Simulation summary

## InGaO3 II, gallium vacancy
r2SCAN with HSE06 band edges results
unpaired electrons (charge +3): 2
unpaired electrons (charge +1): 0.00
unpaired electrons (charge 0): 1
unpaired electrons (charge -2): 1
unpaired electrons (charge -3): 0.00

## Ba2(BO3)Br in P-3m1, selenium dopant on a bromine site
r2SCAN with HSE06 band edges results
remark: further charges may be stable
unpaired electrons (charge 0): 1
unpaired electrons (charge -1): 0.00